DFT results

Calculations on a surface Ti atom (bonded to 8 Si, and to Cl of the adsorbate; 0.1 Å above the adsorbate-free surface's top heavy atom; one of 2 alike) beside reacted PCl3 (split into P (on Si and Ti) and 3 × Cl (on Ti)) on bare C54-TiSi2(001) (coverage 0.64 per nm²) with r2SCAN+rVV10 (remark: the thin slab distorts; the surface is metastable, as it has a lower form; other products may be lower) yield a distance from Ti to its nearest bonded Si neighbour of 2.61 Å, a largest bond length d(Ti–Si) of 2.95 Å and a Ti–Cl bond length to the adsorbate of 2.25 Å. Calculations on a 4-atom Co cluster on α-cristobalite SiO2(101) with 4.9 single silanols per nm² (unreacted with the surface) with HSE06+D3(BJ)//r2SCAN+rVV10 (remark: the same calculation in r2SCAN+rVV10 missed its lab check; may include a change of the surface itself; rests on an intact structure that is metastable against reacting with the surface; the program warned about an electronic state; the flat form isn't level) yield an energy change on going from the flat-lying to the heaped or upright form of 0.04 eV. Calculations on TS1 for HF2⁻-induced cleavage of the Si-Si bond of the Si cluster model Si(OH)3-SiH(SiH3)2 in water (3 further explicit waters, etchant at 1 mol/L, associative path; at this point: Si-F forms) with B3LYP-D4/C-PCM yield a Si(central)–Si(leaving) bond length of 2.330 Å, a magnitude of the imaginary wavenumber of 132 cm^-1, a bond-forming Si–F distance of 2.353 Å and an angle θ between the incipient bond and the bond to the leaving group (LG) of 80 degrees. With r2SCAN with HSE06 band edges, we obtain for Re_Zn in MgZn7Se8 (space group F-43m, no. 216) (ordered compound, not a random alloy, Wyckoff site 4b, 4 × Se at d_avg = 2.47 Å) a ZPL position for electron capture by a center of charge +2 of 1.86 eV, a relaxation energy E_rel (electron capture, initial charge +2) of 0.20 eV, a mean energy of the phonons coupled to electron capture by a center of charge +2 of 23 meV, a lower bound on the HR factor for electron capture at charge +2 of 8.6, a classical electron capture barrier ΔEb (initial charge +2) of 3.44 eV and an emission bandwidth at 300 K for electron capture by a center of charge +2 of 0.25 eV. Calculations on a C atom (bonded to 3 H and C; one of 2 alike) of intact adsorbed AlMe2(OiPr) on bare GaAs (110) substrate (coverage = 0.74/nm2) with PBEsol ΔSCF on r2SCAN+rVV10 geometries (remark: its lab check passed, but had no case like this) yield an EB(C 1s) (adsorbate-free surface E_vac = 0, calibrated to one experimental line) of 289.55 eV. With rev-vdW-DF2, we obtain for lone tantalum atom on a free-standing one-layer 1H-NbS2 membrane with one vacant S column (two S atoms missing) (remark: the same calculation in r2SCAN+rVV10 missed its lab check; includes a lasting relaxation of the sheet; at its deepest site the atom has taken the place of one Nb, which it pushed off) a depth of the deepest binding site below the free-atom energy (positive if bound) of 7.88 eV, a most favourable site energy per Ta atom relative to bulk Ta of 0.37 eV and an energy change from an adatom on the pristine sheet to the most stable site of 0.04 eV. With GGA-PBEsol, we obtain for wurtzite AlN with 4.17% Fe on the cation sublattice (σ = 0, Al46Fe2N48 SQS (one configuration), lowest path found for P reversal of 48 f.u., no constraint on the path) (remark: not checked against measurements) a ΔEsw (switching barrier) of 90.7 meV per formula unit. With r2SCAN+rVV10, we obtain for w-Zn0.67Mg0.33O with 4.17% Ga and 2.08% compensating vacancies on the cation sublattice (relaxed lattice parameters and positions (zero stress), one Zn29Mg16Ga2O48 SQS, no configurational averaging) a volume per cation of 23.40 Å^3, an axial ratio c/a of 1.588 and a mean internal coordinate u of 0.3860. Calculations on the cleavage of HCOOH* into HCOO* and H* on the (10-15) face of ruthenium predosed with 2.4 Me-amd per square nanometre (1.69 nm² cell, Me-amd: N,N'-dimethylacetamidinate) with optB88-vdW//rev-vdW-DF2 (remark: not checked against measurements) yield a ΔrE for separately adsorbed species of -1.23 eV. With transition-state theory with Eckart tunneling on ωB97M-V//ωB97X-D3(BJ) (ωB97X-V for some structures), we obtain for the reaction of RuO(NH2)2F2 with NH3 to form RuO(NH2)3F and HF in the gas phase (remark: this method missed its lab check on rates) a log10 k_HPL at 100 °C (k in cm³/molecule/s) of -18.4, a log10 k_HPL at 200 °C (k in cm³/molecule/s) of -17.5, a log10 k_HPL at 300 °C (k in cm³/molecule/s) of -16.8 and a log10 k_HPL at 400 °C (k in cm³/molecule/s) of -16.3. Calculations on SiH2I2* dissociation into SiH2I* and I* on Si-terminated CoSi2(111) with 9.0 preadsorbed Cl atoms per nm² (lateral cell area: 1.12 nm²) with r2SCAN+rVV10//rev-vdW-DF2 (remark: the same calculation in rev-vdW-DF2 missed its lab check on clean surfaces' barriers; the surface itself rearranges; the layer rearranges into a higher form than its reference, and a lower one may exist; may include a further rebuilding of the surface; only an estimate, as no saddle converged) yield a transition-state energy relative to the separately adsorbed products of 0.96 eV. Calculations on the La_Zr–W_Hf center in HfZrO4 (space group Pc, no. 7) (polar orthorhombic phase, Hf and Zr in alternate (001) planes, charge -2, spin 3/2, about C1 symmetry, nucleus: Zr with 7 O at 2.05 to 2.22 Å, 3.48 Å from the atom with the most spin) with PBEsol on HSE06 geometries (remark: hardly checked against measurements for such a metal; the isotropic part lacks core polarization) yield a ⁹¹Zr dipolar hyperfine term T (A∥ = a_iso + 2T) of -0.36 MHz. Calculations on the reaction N2H4* → 2 NH2* on Mo(321) precovered with 12.6 NH per nm² (1.11 nm² cell) with r2SCAN+rVV10//rev-vdW-DF2 (remark: the same calculation in rev-vdW-DF2 missed its lab check on clean surfaces' barriers; the barrier may be too high, as the path starts above the reactants' lowest state) yield an intrinsic activation energy of the surface step, from the adsorbed reactant of 0.59 eV, a transition-state energy relative to the separately adsorbed products of 4.90 eV and a transition-state destabilization relative to the clean surface, both energies referenced to the gas (positive = less stable) of 1.20 eV. Calculations on AlH(CH3)2 on the (001) face of Al/Cu-terminated η2-CuAl in the b < c < a setting with rev-vdW-DF2 (remark: this method missed its lab check on binding energies) yield a G_ads (harmonic), 10 Pa, 200 °C of -0.35 eV, a G_ads (harmonic), 10 Pa, 300 °C of -0.07 eV and a G_ads (harmonic), 10 Pa, 400 °C of 0.20 eV. Calculations on CH3C(CH)CH* → CH3C(C)CH* + H*, Al/Cu-terminated θ-CuAl2(101) with rev-vdW-DF2 (remark: this method missed its lab check; the surface itself rearranges) yield an intrinsic activation energy of the surface step, from the adsorbed reactant of 1.23 eV. Calculations on diffusion of Ti-site Nb via Ti vacancies in alpha-Ti (space group P6_3/mmc, no. 194) (path: the lowest for long-range travel within one plane) with RPBE (remark: a rival form or path lies close; the same calculation in PBEsol missed its lab check) yield a migration volume (positive if pressure raises the barrier) of -1.2 Å^3, a strain derivative of the migration barrier for biaxial strain in the (001) plane (tensile positive) of -7 meV/%, a (∂Em/∂ε)_min over orientations, uniaxial stress along [100], tension positive of -66 meV/% and a maximum strain derivative of the migration barrier over orientations, uniaxial stress along [100] (tensile strain positive) of 84 meV/%. Calculations on a Pca2_1 Hf0.5Zr0.5O2(111) ferroelectric capacitor with Rh(111) electrodes under short-circuit boundary conditions (6 cation planes thick, ordered alloy, fcc Rh strained to fit the film, abrupt single-domain model, polarization counted from cubic fluorite, with 1/2 O added and 1/2 H added for each outermost cation at its top interface, polarized away from the top interface) with RPBE on r2SCAN+rVV10 geometries (remark: not checked against measurements) yield a ΔΦBn (top interface, vs. stoichiometric interface) of 0.20 eV. Calculations on the band of the Hf-Cl stretch of Cl bonded to Hf and Ir (one mode per cell) at the reacting site after the step HfCl4 → HfCl3* + Cl* on pristine Ir(111) (A_cell = 1.0 nm²) with r2SCAN+rVV10 (remark: the product may have lower forms) yield an avg. bond length (stretching bonds) of 2.408 Å and an axial component of the bond's Cartesian interatomic force constant of 9.6 eV/Å². Calculations on ZrBr4* + AlCl3* → AlBrCl3* + ZrBr3* on the Al-terminated D023 ZrAl3(110) surface with rev-vdW-DF2 (remark: a lower path, on which other bonds change too, may exist; a reactant or product has no intact minimum) yield a Zr–Br distance in the transition state, breaking bond of 5.12 Å, a Br–Al distance in the transition state, forming bond of 2.92 Å, an abs(ν_imag) at the TS, rigid slab of 64 cm^-1, a net Bader charge on the adsorbate in the activated complex of -2.20 e and a zero-point energy contribution to the forward activation barrier of -0.01 eV. With rev-vdW-DF2 on r2SCAN+rVV10 geometries, we obtain for the reaction Sr-O + NH3 → Sr-NH2 + H-O of one molecule with one Sr-O bond in non-crystalline SrTiO3 (at one 2.79 Å bond picked as typical, with the attacked Sr bonded to 8 O, and the leaving O to 3 Ti and 2 Sr at angles of 75°, 83°, 88° and 161° to the bond) (remark: the same calculation in r2SCAN+rVV10 missed its lab check on reaction energies; a learned potential made the glass; other bonds change too; the search is unsure in glasses with a metal; the attacked bond doesn't fully break) an energy of the product minus that of the free molecule plus the empty glass of 1.37 eV. Calculations on CN/NiAl(100) adlayer system with Al termination (lateral cell area: 1.0 nm²) with rev-vdW-DF2 yield a work function at an adsorbate density of 6.0 nm⁻² of 5.15 eV, an average Bader charge per adsorbate at a coverage of 6.0 nm⁻² of -1.07 e, a work function at an adsorbate density of 7.0 nm⁻² of 6.50 eV, an average Bader charge per adsorbate at a coverage of 7.0 nm⁻² of -0.97 e, a work function at an adsorbate density of 8.0 nm⁻² of 7.06 eV and an average Bader charge per adsorbate at a coverage of 8.0 nm⁻² of -0.92 e. With HSE, we obtain for Sr on Al's site in zinc-blende AlP (space group F-43m) (remark: not converged with the cell's size; not checked against measurements) an E(+1/0) - E_VBM of 0.43 eV and an E_CBM - E(+1/0) of 1.85 eV. With r²SCAN, we obtain for the Mg_C–Va_C center in C (space group Fd-3m, no. 227) (μ_tot(q = -2) = 2 μB, μ_tot(q = -3) = 1 μB) (remark: an unsure charge correction; such values missed their lab check) a reorganisation energy λ for q = -2, starting at the q = -3 equilibrium geometry of 0.02 eV, a HR factor, q = -2, starting at the q = -3 geometry of 0.22, an accepting-mode phonon energy ħΩ for charge state -2, along the -2/-3 configuration coordinate of 100 meV, a reorganisation energy λ for q = -3, starting at the q = -2 equilibrium geometry of 0.02 eV, a HR factor, q = -3, starting at the q = -2 geometry of 0.22 and an accepting-mode phonon energy ħΩ for charge state -3, along the -2/-3 configuration coordinate of 100 meV. Calculations on an N atom (in a molecule with no bond to the surface; bonded to 2 C and Si; accepting an H bond from O) of intact adsorbed SiMe3(NMe2) on hydroxyl-covered (0001) face of alpha-Al2O3 bearing 15.3 bridged OH groups per square nanometre (coverage = 0.73/nm2) with r2SCAN on r2SCAN+rVV10 geometries yield a Q_Bader of N (ground state) of -1.50 e, an atoms-in-molecules (AIM) charge on N with the core vacancy present and its charge counted of -1.32 e and an increase in the adsorbate's Bader electron population with the core hole (an overestimate of the charge transfer) of 0.08. With HSE, we obtain for near-interface N_Si in the SiO2/Si(001) system (1.5 Å deep in the Si from interface 2, site with 2 O and 2 Si bonds) (remark: one site in one model; a nearby site is lower; a lower state of another sort isn't counted; includes a wider rearrangement of the stack; its rebonding leaves an atom further out short of a bond; this method missed its lab check) an effective U for charge state 0 of 0.46 eV, an effective U for charge state -1 of 3.69 eV and an effective U for charge state -2 of -2.63 eV. With ωB97X-D3(BJ), we obtain for the metathesis reaction VCl4 + AlH(CH3)2 → VHCl3 + Al(CH3)2Cl in the gas phase a d(V-Cl) for the reacting bond of reactant 1 of 2.12 Å, a first-reactant Mayer bond order for the V–Cl bond that undergoes reaction of 1.20, a Hirshfeld charge q_V in reactant 1 of 0.34 e, an Al–H bond length (reacting bond, second reactant) of 1.59 Å, a MBO of the reacting Al–H bond in reactant 2 of 0.94 and a Hirshfeld charge on Al in the second reactant of 0.55 e. With r2SCAN ΔSCF on HSE06 geometries, we obtain for an O atom (bonded to 1 B at 1.36 Å and 1 Si at 1.62 Å with an angle of 130°; bonded to the added B; 5.2 Å into the amorphous SiO2 from the interface) at a Si dangling bond (backed by three O) with B in place of the Si (charge 0; 4.1 Å into the amorphous SiO2 from the interface) in a stack of SiO2 on the (110) surface of Si0.75Ge0.25 constrained in plane to the silicon lattice (remark: atoms' shifts narrowly missed their lab check; one small model of the interface) a defect-induced shift in the O 1s binding energy of the same atom of 0.29 eV. Calculations on the reaction Zr(NMe2)4 → Zr(NMe2)3* + NMe2* (dissociative adsorption) on bare m-ZrO2(-111) (lateral cell size 1.33 nm²) with RPBE//r2SCAN+rVV10 (remark: r2SCAN+rVV10 missed its lab check on barriers; a higher saddle may lie on the way; a lower path may exist; other bonds change too; the saddle covers only a later part of the step) yield an energy barrier relative to the adsorbed reactants of 0.85 eV and an ETS relative to the separated reactants of 0.85 eV. With r2SCAN on r2SCAN+rVV10 geometries, we obtain for a C atom (bonded to 3 H and C) of intact adsorbed Pt(MeCp)Me3 on pristine p(2×2)-reconstructed Si(100) with buckled dimers (coverage = 0.85/nm2) (remark: partly dissociated, with a bond stretched by over 18%; at best metastable, as a reacted form is lower) a Q_Bader of C (ground state) of 0.02 e and an increase in the adsorbate's Bader electron population with the core hole (an overestimate of the charge transfer) of 0.21. With HSE, we obtain for Al on Hf's site in HfO2 (space group Pca21) (net spin 1 μB at charge 0 and 0 μB at charge -1) (remark: the same atoms are lower as another defect; such barriers missed their lab check, and real ones can be far lower) a classical barrier for electron capture at charge state 0 (configuration-coordinate diagram) of 2.33 eV. Calculations on a free-standing (110) film of 12 cation layers cut from anatase (I41/amd) TiO2 (with 3 H2O taken up on each face per 25 Å² cell) with r2SCAN+rVV10 (remark: not checked against measurements; some molecules are loosely bound and turn easily; sensitive to the arrangement of H; the k-mesh can miss a band edge) yield an E_vac − E_CBM(bulk) at the surface with the higher vacuum level of 3.64 eV and an electron affinity measured from the bulk EC to the lower of the two surface vacuum levels of 3.59 eV. Calculations on perovskite CaTiO3 with 1 In and 1 Nb both substituting for Ti per 8 formula units (lowest-energy configuration found, zero stress, space group P1) with r2SCAN+rVV10 (remark: not checked against measurements) yield an effective number of nearest neighbors around Ti of 5.8, a maximum deviation of titanium from its ideal crystallographic position of 0.12 Å, an average distance from Nb to its bonded neighbors of 1.974 Å, a shortest Nb bond length of 1.928 Å, an effective number of nearest neighbors around Nb of 5.9 and a maximum deviation of niobium from its ideal crystallographic position of 0.03 Å.